## rhombohedral germanium telluride
r2SCAN0 results
B_0: 32 GPa
experimental value: bulk modulus = 49.9 GPa

## Cr5Si in Cmmm
DFT-r2SCAN results
B_0: 109 GPa